Computed values

Q: What does r2SCAN give for Hf3Ir2AuAl3 in No. 189?
A: The electrons per atom (filled shells, Hf 5d) is 3.0, the band centre from the Fermi level (filled shells, Hf 5d) is -3.08 eV, the electrons per atom (filled shells, Ir 5d) is 8.0, the band centre from the Fermi level (filled shells, Ir 5d) is -3.42 eV, the electrons per atom (filled shells, Au 5d) is 9.5 and the band centre from the Fermi level (filled shells, Au 5d) is -6.47 eV.

Task: estimate the r2SCAN+rVV10 result for Na2HgSI2 in No. 63.
Answer: electrons per atom (filled shells, Hg 5d) 9.9, band centre from the valence band top (filled shells, Hg 5d) -6.03 eV, electrons per atom (filled shells, S 3p) 4.9, electrons per atom (filled shells, I 5p) 5.7 and band centre from the valence band top (filled shells, I 5p) -0.87 eV

Task: estimate the r2SCAN result for Y6Zn2Sb in No. 71.
Answer: electrons per atom (filled shells, Sb 5p) 3.9 and band centre from the Fermi level (filled shells, Sb 5p) -3.24 eV

Q: What does r2SCAN give for V2FePd in P4/mmm?
A: The electrons per atom (filled shells, V 3d) is 3.9, the band centre from the Fermi level (filled shells, V 3d) is -1.95 eV, the electrons per atom (filled shells, Fe 3d) is 6.8, the band centre from the Fermi level (filled shells, Fe 3d) is -2.35 eV, the electrons per atom (filled shells, Pd 4d) is 9.2 and the band centre from the Fermi level (filled shells, Pd 4d) is -3.89 eV.

Q: What does r2SCAN give for VNiAs2 in Pnma?
A: The electrons per atom (filled shells, V 3d) is 4.1, the band centre from the Fermi level (filled shells, V 3d) is -2.27 eV, the electrons per atom (filled shells, Ni 3d) is 8.9, the band centre from the Fermi level (filled shells, Ni 3d) is -2.56 eV, the electrons per atom (filled shells, As 4s) is 1.6 and the band centre from the Fermi level (filled shells, As 4s) is -12.08 eV.

Task: estimate the r2SCAN result for Sr5Zn4In in P4/mmm.
Answer: electrons per atom (filled shells, Zn 3d) 10, band centre from the Fermi level (filled shells, Zn 3d) -7.18 eV, electrons per atom (filled shells, In 5s) 1.7, band centre from the Fermi level (filled shells, In 5s) -5.11 eV, electrons per atom (filled shells, In 5p) 2.9 and band centre from the Fermi level (filled shells, In 5p) -1.15 eV

Q: What does r2SCAN give for trippkeite copper(II) metaarsenite?
A: The electrons per atom (filled shells, Cu 3d) is 9.2, the band centre from the valence band top (filled shells, Cu 3d) is -2.07 eV, the electrons per atom (filled shells, As 4s) is 1.4, the band centre from the valence band top (filled shells, As 4s) is -7.58 eV, the electrons per atom (filled shells, As 4p) is 1.7 and the band centre from the valence band top (filled shells, As 4p) is -4.32 eV.

Task: estimate the r2SCAN+rVV10 result for C18H16N14O2Zn in No. 2.
Answer: electrons per atom (filled shells, Zn 3d) 10, band centre from the valence band top (filled shells, Zn 3d) -4.31 eV, electrons per atom (filled shells, C 2p) 2.7, band centre from the valence band top (filled shells, C 2p) -5.01 eV, electrons per atom (filled shells, O 2p) 5.1 and band centre from the valence band top (filled shells, O 2p) -4.13 eV

Q: What does r2SCAN give for Rb2RaCd2O4 in No. 12?
A: The electrons per atom (filled shells, Rb 4p) is 6.0, the band centre from the valence band top (filled shells, Rb 4p) is -10.32 eV, the electrons per atom (filled shells, Cd 4d) is 9.9, the band centre from the valence band top (filled shells, Cd 4d) is -7.00 eV, the electrons per atom (filled shells, O 2p) is 5.3 and the band centre from the valence band top (filled shells, O 2p) is -1.22 eV.

Task: estimate the r2SCAN result for ordered CoGa0.75Al0.25 in No. 123.
Answer: electrons per atom (filled shells, Co 3d) 8.0, band centre from the Fermi level (filled shells, Co 3d) -1.82 eV, electrons per atom (filled shells, Ga 4s) 1.0, band centre from the Fermi level (filled shells, Ga 4s) -7.81 eV, electrons per atom (filled shells, Ga 4p) 2.4 and band centre from the Fermi level (filled shells, Ga 4p) -4.62 eV

Task: estimate the r2SCAN result for NiMn2Se4 in No. 12.
Answer: electrons per atom (filled shells, Ni 3d) 8.6, band centre from the Fermi level (filled shells, Ni 3d) -2.37 eV, electrons per atom (filled shells, Mn 3d) 5.3, band centre from the Fermi level (filled shells, Mn 3d) -3.41 eV, electrons per atom (filled shells, Se 4p) 4.7 and band centre from the Fermi level (filled shells, Se 4p) -3.45 eV

Q: What does r2SCAN give for WMo2 in No. 2?
A: The electrons per atom (filled shells, W 5d) is 4.9, the band centre from the Fermi level (filled shells, W 5d) is -3.13 eV, the electrons per atom (filled shells, Mo 4d) is 5.2 and the band centre from the Fermi level (filled shells, Mo 4d) is -3.04 eV.

Q: What does r2SCAN give for DyAl3 in Pm-3m?
A: The electrons per atom (filled shells, Dy 5d) is 2.8, the band centre from the Fermi level (filled shells, Dy 5d) is -2.52 eV, the electrons per atom (filled shells, Al 3p) is 2.0 and the band centre from the Fermi level (filled shells, Al 3p) is -3.25 eV.

Task: estimate the r2SCAN result for Cu2AlBSe4 in I-4.
Answer: electrons per atom (filled shells, Cu 3d) 9.8, band centre from the valence band top (filled shells, Cu 3d) -1.85 eV, electrons per atom (filled shells, Al 3p) 1.7, electrons per atom (filled shells, B 2p) 2.3, electrons per atom (filled shells, Se 4p) 4.5 and band centre from the valence band top (filled shells, Se 4p) -4.08 eV

Task: estimate the r2SCAN result for Rh(Se2O5)(SeO4) in No. 9.
Answer: electrons per atom (filled shells, Rh 4d) 6.9, band centre from the valence band top (filled shells, Rh 4d) -3.19 eV, electrons per atom (filled shells, Se 4p) 1.8, band centre from the valence band top (filled shells, Se 4p) -5.71 eV, electrons per atom (filled shells, O 2p) 4.7 and band centre from the valence band top (filled shells, O 2p) -3.39 eV

Task: estimate the r2SCAN+rVV10 result for C9H10AsNO4 in No. 2.
Answer: electrons per atom (filled shells, C 2p) 2.8, band centre from the valence band top (filled shells, C 2p) -4.62 eV, electrons per atom (filled shells, H 1s) 0.6, band centre from the valence band top (filled shells, H 1s) -5.99 eV, electrons per atom (filled shells, As 4s) 0.7 and band centre from the valence band top (filled shells, As 4s) -10.17 eV

Q: What does r2SCAN give for ScMn2B4 in No. 71?
A: The electrons per atom (filled shells, Sc 3d) is 2.0, the band centre from the Fermi level (filled shells, Sc 3d) is -3.40 eV, the electrons per atom (filled shells, Mn 3d) is 5.7, the band centre from the Fermi level (filled shells, Mn 3d) is -2.53 eV, the electrons per atom (filled shells, B 2p) is 2.6 and the band centre from the Fermi level (filled shells, B 2p) is -4.36 eV.

Task: estimate the r2SCAN result for TiMnCo2Rh2Al2 in P-4m2.
Answer: electrons per atom (filled shells, Rh 4d) 8.4, band centre from the Fermi level (filled shells, Rh 4d) -3.31 eV, electrons per atom (filled shells, Al 3p) 2.5 and band centre from the Fermi level (filled shells, Al 3p) -3.61 eV

Q: What does r2SCAN give for LaPdP in No. 194?
A: The electrons per atom (filled shells, La 5d) is 2.0, the band centre from the Fermi level (filled shells, La 5d) is -3.26 eV, the electrons per atom (filled shells, La 4f) is 0.2, the band centre from the Fermi level (filled shells, La 4f) is -2.37 eV, the electrons per atom (filled shells, Pd 4d) is 9.2 and the band centre from the Fermi level (filled shells, Pd 4d) is -3.79 eV.

Task: estimate the r2SCAN+rVV10 result for RbBiCdSe3 in No. 11.
Answer: electrons per atom (filled shells, Rb 4p) 6.0, band centre from the valence band top (filled shells, Rb 4p) -10.45 eV, electrons per atom (filled shells, Bi 6s) 2.0, band centre from the valence band top (filled shells, Bi 6s) -9.81 eV, electrons per atom (filled shells, Bi 6p) 2.3 and electrons per atom (filled shells, Cd 4d) 10

Q: What does r2SCAN give for Pd8Ga2S in No. 12?
A: The electrons per atom (filled shells, Pd 4d) is 9.3, the band centre from the Fermi level (filled shells, Pd 4d) is -2.86 eV, the electrons per atom (filled shells, Ga 4s) is 1.2, the band centre from the Fermi level (filled shells, Ga 4s) is -7.16 eV, the electrons per atom (filled shells, Ga 4p) is 2.0 and the band centre from the Fermi level (filled shells, Ga 4p) is -3.87 eV.

Q: What does r2SCAN give for TiPd8 in No. 139?
A: The electrons per atom (filled shells, Ti 3d) is 2.6, the band centre from the Fermi level (filled shells, Ti 3d) is -2.59 eV, the electrons per atom (filled shells, Pd 4d) is 9.3 and the band centre from the Fermi level (filled shells, Pd 4d) is -2.74 eV.

Q: What does r2SCAN give for La2Mn12GaGe11 in No. 8?
A: The electrons per atom (filled shells, Ge 4p) is 3.0 and the band centre from the Fermi level (filled shells, Ge 4p) is -3.33 eV.

Q: What does r2SCAN give for PuIn in No. 123?
A: The electrons per atom (filled shells, Pu 6d) is 2.3, the band centre from the Fermi level (filled shells, Pu 6d) is -2.14 eV, the electrons per atom (filled shells, Pu 5f) is 5.4, the band centre from the Fermi level (filled shells, Pu 5f) is -0.85 eV, the electrons per atom (filled shells, In 5s) is 1.0 and the band centre from the Fermi level (filled shells, In 5s) is -5.38 eV.

Q: What does r2SCAN+rVV10 give for Na3CeSb2Te6 in No. 12?
A: The electrons per atom (filled shells, Te 5s) is 1.8, the band centre from the valence band top (filled shells, Te 5s) is -10.91 eV, the electrons per atom (filled shells, Te 5p) is 4.7 and the band centre from the valence band top (filled shells, Te 5p) is -2.32 eV.

Q: What does r2SCAN give for MgZr2TiN in P4/mmm?
A: The electrons per atom (filled shells, Zr 4d) is 3.2, the band centre from the Fermi level (filled shells, Zr 4d) is -1.72 eV, the electrons per atom (filled shells, Ti 3d) is 2.8, the band centre from the Fermi level (filled shells, Ti 3d) is -1.59 eV, the electrons per atom (filled shells, N 2p) is 4.1 and the band centre from the Fermi level (filled shells, N 2p) is -4.88 eV.

Task: estimate the r2SCAN result for FeCoSb6 in No. 12.
Answer: electrons per atom (filled shells, Fe 3d) 7.0, band centre from the Fermi level (filled shells, Fe 3d) -1.82 eV, electrons per atom (filled shells, Co 3d) 8.0, band centre from the Fermi level (filled shells, Co 3d) -1.62 eV, electrons per atom (filled shells, Sb 5s) 1.7 and band centre from the Fermi level (filled shells, Sb 5s) -9.20 eV

Q: What does r2SCAN give for Th3In5 in No. 63?
A: The electrons per atom (filled shells, Th 6d) is 2.9, the band centre from the Fermi level (filled shells, Th 6d) is -1.92 eV, the electrons per atom (filled shells, Th 5f) is 0.4, the band centre from the Fermi level (filled shells, Th 5f) is -1.18 eV, the electrons per atom (filled shells, In 5s) is 1.1 and the band centre from the Fermi level (filled shells, In 5s) is -5.52 eV.

Q: What does r2SCAN give for Na2CaZrSi2O7F2 in No. 14?
A: The electrons per atom (filled shells, Zr 4d) is 1.7, the band centre from the valence band top (filled shells, Zr 4d) is -3.38 eV, the electrons per atom (filled shells, Si 3p) is 0.9, the band centre from the valence band top (filled shells, Si 3p) is -3.74 eV, the electrons per atom (filled shells, O 2p) is 5.2 and the band centre from the valence band top (filled shells, O 2p) is -2.17 eV.

Task: estimate the r2SCAN result for TlAgSeO4 in No. 82.
Answer: electrons per atom (filled shells, Se 4p) 1.4, band centre from the valence band top (filled shells, Se 4p) -6.34 eV, electrons per atom (filled shells, O 2p) 4.9 and band centre from the valence band top (filled shells, O 2p) -3.28 eV

Q: What does r2SCAN give for CaCuO(AsO4) in No. 19?
A: The electrons per atom (filled shells, O 2p) is 5.0 and the band centre from the valence band top (filled shells, O 2p) is -2.91 eV.

Task: estimate the r2SCAN+rVV10 result for Cs2KAcBr6 in No. 14.
Answer: electrons per atom (filled shells, Cs 5p) 6.0, band centre from the valence band top (filled shells, Cs 5p) -6.15 eV, electrons per atom (filled shells, K 3p) 6.0, band centre from the valence band top (filled shells, K 3p) -11.30 eV, electrons per atom (filled shells, Ac 6d) 1.7 and electrons per atom (filled shells, Ac 5f) 0.4